DFT results

compound & symmetry & case & method & result \\
\hline
Pb$_5$AgLa & P4/mmm & - & PET-OMAD-S (machine-learned potential) & lowest ω$_{opt}$(Γ) (< 0 if imaginary) 33.48 cm⁻¹ \\
Pb$_3$La$_5$C & P6$_3$/mcm & - & r²SCAN & lowest ω$_{opt}$(Γ) (< 0 if imaginary) -28.59 cm⁻¹ \\
ordered Ge$_{0.1}$Si$_{0.9}$ & I$\bar{4}$ & - & GFN1-xTB (tight binding) & lowest ω$_{opt}$(Γ) (< 0 if imaginary) 123.9 cm⁻¹ \\
SnTiBa$_2$O$_6$ & Amm2 & keeping the Pb$_2$TiSnO$_6$ lattice & GGA-PBE & lowest ω$_{opt}$(Γ) (< 0 if imaginary) -186.9 cm⁻¹; average high-frequency dielectric constant 5.180 \\
hcp Pd & P6$_3$/mmc & (10$\bar{1}$0) plane strained biaxially by +2%, remaining dimensions unchanged & GGA-PBEsol & lowest ω$_{opt}$(Γ) (< 0 if imaginary) 56.99 cm⁻¹ \\
MoHfN$_2$ & P$\bar{6}$m2 & -1% (0001) biaxial strain & r²SCAN & lowest ω$_{opt}$(Γ) (< 0 if imaginary) 104.6 cm⁻¹ \\
CSi$_2$N$_4$ & P2$_1$/m & +2% uniaxial deformation along [010] & MACE-MPA-0 (machine-learned potential) & lowest ω$_{opt}$(Γ) (< 0 if imaginary) -403.1 cm⁻¹ \\
SrCaO2 & R-3m & at 6 GPa & r²SCAN & lowest ω$_{opt}$(Γ) (< 0 if imaginary) 155.7 cm⁻¹ \\